amorphous InGaZnO_x (In/Ga/Zn molar ratio 3/2/1), O atom (bonded to 1 In and 2 Ga at 1.87 to 2.10 Å), pristine, quenched model 8; HSE06 on r2SCAN geometries (remark: such values missed their lab check; a learned potential made the glass); C_Q(¹⁷O) 6.38 MHz
β-Si3N4(0001) functionalized with NH2 at 6.0/nm² and NH at 6.0/nm², band of the antisymmetric deformation of CH3 bonded to O (4 modes per cell) at the reacting site after the step N-H* + SiPh(OMe)3 → N-SiPh(OMe)2* + MeOH, 1.5 nm² per periodic cell; PBEsol (remark: such values missed their lab check in r2SCAN+rVV10; the product may have lower forms); intensity-weighted mean harmonic frequency 1419 1/cm
hydroxylated monoclinic ZrO2(-111), with 4.5 bridging OH per nm², O atom (bonded to H and C, and to Zr of the surface; donating an H bond to O) of intact adsorbed BuOH, coverage 0.75 per nm²; r2SCAN ΔSCF on r2SCAN+rVV10 geometries (remark: its lab check passed, but had no case like this; a bond of the surface opens); O 1s core-level binding energy (CLBE, from the surface's pre-adsorption vacuum level, aligned to one measured peak) 537.13 eV; O 1s binding energy shift relative to the substrate peak 2.47 eV; initial-state contribution to the O 1s core-level shift relative to the substrate peak 1.31 eV; final-state contribution to the O 1s core-level shift relative to the substrate peak 1.16 eV
clean (100) surface of TiN, Cl atom (bonded to Ta) of intact adsorbed TaCl5, coverage 0.86 × 10¹⁴ cm⁻²; r2SCAN ΔSCF on r2SCAN+rVV10 geometries (remark: not checked against measurements; a charge-transfer final state, so the main line may lie higher); ΔEB(Cl 2p3/2) + Φ(adsorbate-free surface), relative to the average over 5 Cl bonded to Ta in gaseous TaCl5 -5.32 eV; final-state (screening) part of the Cl 2p3/2 shift (relative to Cl bonded to Ta in gaseous TaCl5, a mean over 5 such atoms, after adding the adsorbate-free surface's work function) -1.81 eV
ferroelectric orthorhombic (Pca2_1) Hf0.5Zr0.5O2(111) sandwiched between short-circuited Rh(111) electrodes, 6 cation planes thick, ordered alloy, fcc Rh strained to fit the film, abrupt single-domain model, polarization counted from cubic fluorite, with 1/2 F added for each outermost cation at its top interface, polarized toward the top interface, at the interface that the polarization points toward; r2SCAN+rVV10 (remark: not checked against measurements; the film became distorted at an interface; the film reconstructed here); number of contacts from film O to electrode Rh, normalized by interface area 6.6 per nm²; minimum O(film)–Rh(electrode) interatomic distance d_min 2.08 Å; average O(film)–Rh(electrode) contact distance 2.19 Å; number of contacts from film F to electrode Rh, normalized by interface area 4.4 per nm²; minimum F(film)–Rh(electrode) interatomic distance d_min 2.08 Å; average F(film)–Rh(electrode) contact distance 2.14 Å
fluorinated wurtzite ZnO(10-10), with 11.9 F per nm², W atom (in F6W; bonded to 6 F, and to O of the surface) of reacted WF6 (split into F5W (on O and Zn) and F (on Zn)), coverage 0.75 per nm²; PBEsol ΔSCF on r2SCAN+rVV10 geometries (remark: its lab check passed, but had no case like this; the surface is metastable, as it has a lower form; its calibration, in a metal, may not carry over; other products may be lower; less sure, as electrons probably drifted into a level that the hole pulls down; functionals disagree widely; less sure for a transition metal in a compound); W 4f7/2 core-level binding energy (CLBE, from the surface's pre-adsorption vacuum level, aligned to one measured peak) 43.16 eV
non-crystalline Ga-Zn oxide of metal composition Ga:Zn = 1:5, Ga atom (bonded to 5 O at 1.89 to 2.11 Å), pristine, quenched model 6; r2SCAN (remark: such values missed their lab check; a learned potential made the glass; the sign means little, as η is near 1); ⁷¹Ga quadrupolar coupling constant C_Q -23.3 MHz; quadrupolar asymmetry parameter ηQ 0.90
amorphous InGaZnO_x (In/Ga/Zn molar ratio 2/3/1), Ga atom (with a share of the trapped electrons; neighbours O at 1.86, 1.90 and 1.91 Å; nearest metal In at 2.61 Å; 1.95 Å from the defect) at an O vacancy with one H 4.2 Å away (charge -1; as H on metal; the missing O was bonded to 2 In and 2 Ga; the metals nearest to the vacant site are In at 1.6 Å, Zn at 1.8 Å, Ga at 1.9 Å, Ga at 3.1 Å and Ga at 3.6 Å); r2SCAN (remark: not checked against measurements; a learned potential made the glass; it may ionize in a larger cell; metals trap two of the electrons, and in HSE06 such forms are almost never as stable as charge +1; without the cell's charged background, about 0.2 eV higher per unit of positive charge; with the core hole its sign may differ); initial-state Ga 1s binding energy relative to the average for gallium in the defect-free film -0.17 eV; initial-state ΔBE(Ga 1s) vs. the same atom without the defect 0.34 eV
RuSi [Pm-3m], solute Li atoms, element-rich limits at μi = μi(pure element) or where a vacancy formation energy reaches zero, other compounds neglected; r2SCAN (remark: this method missed its lab check; this route is in doubt); Q (V_Ru mechanism, equilibrium, Ru-rich, from the most stable site) 6.80 eV; activation energy for Ru-vacancy-mediated diffusion at equilibrium under Si-rich conditions, referenced to the most stable site 5.99 eV
non-crystalline Ga-Zn oxide of metal composition Ga:Zn = 2:1, O atom (neighbours Ga at 1.85 Å (which has 4 O), Ga at 1.85 Å (4 O), Zn at 2.02 Å (4 O)), no defects, quench #4, broadening = 1 eV, energy calibrated to expt. ZnO peak; LAK with a full core hole on r2SCAN geometries (remark: such values missed their lab check; a learned potential made the glass); E_onset (O K-edge, σ = 0.25 Mb) 532.27 eV; O K-edge XAS centroid (528–548 eV) 538.79 eV; location of the 1st of 3 maxima in the O K-edge absorption cross-section 534.2 eV; energy position of oxygen K-edge XANES peak 2 of 3 538.3 eV; O K-edge XANES peak position (peak 3 of 3) 546.3 eV
Mo(110)/m-HfO2(010)/Mo(110) (+5.6 O/nm²), O atom (bonded to 4 Hf at 2.12 to 2.21 Å; 2.6 Å from the defect's centre; 4.2 Å into the monoclinic HfO2(010) from the electrode's outer plane) at N on O's site (4.5 Å into the monoclinic HfO2(010) from the electrode's outer plane) in a stack; r2SCAN (remark: one small model of the interface); ground-state net Bader charge on the oxygen atom -1.38 e; electron gain on the core-hole atom in bands within about 1 eV of the Fermi level 0.00
monoclinic HfO2, complex of Nb on the Hf site and the O self-interstitial, charge -2, spin 1/2, about C1 symmetry, nucleus: Nb with 8 O at 2.03 to 2.37 Å, part of the defect and with the most spin; r2SCAN on HSE06 geometries (remark: not checked against measurements); ⁹³Nb quadrupolar coupling constant (CQ) 76.7 MHz
amorphous InGaZnO_x (In/Ga/Zn molar ratio 3/1/1), O atom (bonded to 2 In and 1 Zn; 2.78 Å from the defect) at an O vacancy holding two H (charge 0; as two H on metals; the missing O was bonded to 1 In and 2 Ga; nearest metals Ga at 2.0 Å, Ga at 2.2 Å, In at 2.7 Å, In at 3.4 Å and In at 3.6 Å); HSE06 on r2SCAN geometries (remark: such values missed their lab check; a learned potential made the glass); C_Q(¹⁷O) 5.89 MHz
gas-phase dissociative electron attachment e⁻ + Ti(OtBu)4 → Ti(OtBu)3⁻ + OtBu; PBE0-D3(BJ)//ωB97X-D3(BJ) (remark: not checked against measurements); 0 K thermochemical limit for the reaction 4.08 eV
ordered Hf0.5Zr0.5O2 [Pc], complex of W on the Hf site and H in an interstitial position, polar orthorhombic phase, Hf/Zr in alternating (001) planes, q = -1, S = 1, approx. C1 symmetry; HSE06; net spin magnetization summed over all H sites 0.07 electrons; net spin magnetization summed over all Hf sites 0.02 electrons; net spin magnetization summed over all O sites 0.39 electrons; net spin magnetization summed over all W sites 1.46 electrons; net spin magnetization summed over all Zr sites 0.06 electrons
amorphous InGaZnO_x (In/Ga/Zn molar ratio 1/4/1), In atom (bonded to 6 O; 3.82 Å from the defect) at an O vacancy (charge 0; the missing O was bonded to 1 In, 1 Ga and 2 Zn; nearest metals Zn at 1.7 Å, In at 1.7 Å, Zn at 1.8 Å, Ga at 2.4 Å and Ga at 3.6 Å); LAK on r2SCAN geometries (remark: such values missed their lab check, which had only other elements; a learned potential made the glass); nuclear quadrupole interaction constant C_Q(¹¹⁵In) 275 MHz
Si–Ge bond-breaking reaction in the etching of SiGe by aqueous OH⁻ with N(CH3)4⁺, modeled by the SiH(GeH3)(OH)-GeH3 cluster, reactants plus 3 explicit H2O, preformed etchant complex conc. 1 M, associative mechanism; r2SCAN-D4/SMD//B3LYP-D4 (remark: this method missed its lab check; in ωB97M-V/SMD it lies below a neighboring minimum, so is no barrier from that side); relative free energy of TS2 at 25 °C (Si-Ge cleavage, separated reactants taken as zero) 3.3 kJ mol⁻¹
the reaction SiH3N(CH3)2* → SiH2N(CH3)2* + H* on Si-terminated NbSi2(10-12) precovered with 7.8 CH3 per nm², 1.53 nm² cell; optB88-vdW//rev-vdW-DF2 (remark: the same calculation in rev-vdW-DF2 missed its lab check on clean surfaces' barriers; the surface itself rearranges; may include a further rebuilding of the surface; getting through the layer probably has a higher barrier; it binds differently on the clean surface); change in transition-state energy from the clean surface, with both energies relative to the gas 1.55 eV
sapphire (Al2O3), complex of C on the Al site and C on the O site, charge 0, spin 1/2, about C1 symmetry, nucleus: Al with 5 O at 1.83 to 1.98 Å and 1 C at 2.23 Å, 2.23 Å from the atom with the most spin; PBEsol on HSE06 geometries; ²⁷Al CQ 2.95 MHz; spin-up minus spin-down electron count in the atom's Voronoi cell 0.025 electrons
rutile SnO2, Cu on the Sn site, charge 0, spin 3/2, about C2v symmetry, nucleus: Sn with 6 O at 2.05 to 2.09 Å, 3.15 Å from the atom with the most spin, mean of 2 alike; HSE06 (remark: the ground state is unsure; the isotropic part lacks core polarization); tin-119 hyperfine tensor eigenvalue with the smallest absolute value 69.7 MHz; intermediate-magnitude principal value of the ¹¹⁹Sn hyperfine tensor 72.9 MHz; principal ¹¹⁹Sn hyperfine coupling constant of largest magnitude 73.2 MHz
h-BN, complex of C on the B site and Mg on the B site, at the measured lattice, charge -1, spin 1/2, about C1 symmetry, nucleus: N with 1 C at 1.43 Å and 2 B at 1.44 to 1.51 Å, 1.43 Å from the atom with the most spin; r2SCAN on HSE06 geometries (remark: this charge is never the stable one); ¹⁴N NQCC 2.37 MHz; spin-up minus spin-down electron count in the atom's Voronoi cell 0.007 electrons
Si2Cl6 adsorbed on silicon-terminated Mo3Si(110) after deposition of 8.9 at./nm² of silicon, slab cell with a surface area of 1.35 nm²; r2SCAN+rVV10//rev-vdW-DF2 (remark: the same calculation in rev-vdW-DF2 missed its lab check on clean surfaces); ΔE_ads (negative for stable adsorption) -0.61 eV
reaction of Sn(OH)3-NHSn(OH)3 (a model cluster for the oxidized tin nitride surface) with H2O2 in water that breaks the Sn–N bond without O–O cleavage, extra explicit waters: 3, etchant: 1 M, path: new group binds to the metal first; ωB97M-V/C-PCM//B3LYP-D4 (remark: this method missed its lab check; the change with temperature is unreliable; the metal has fewer neighbors than in many solids, so may react far more easily than its film; the metal may hold too few waters; ωB97M-V's barriers on metals are below measured ones; forms with a further bridge, which can be much lower, were left out); base-10 logarithm of the per-bond Eyring rate in s⁻¹ at 80 °C and an etchant concentration of 1 mol L⁻¹ 3.8
NiSi [Pnma], bound Br–vacancy pair, with the vacancy on the Si site,, Br coordinated by 6 Ni and 2 Si, vacancy formation energy included, Br referenced to Br2 gas and removed Si to elemental Si; RPBE on rescaled r2SCAN geometries (remark: not checked against measurements); energy of solution ΔE_sol (ZPE not included) 3.31 eV; solution energy with zero-point vibrational energy (ZPVE) evaluated at the r2SCAN level 3.33 eV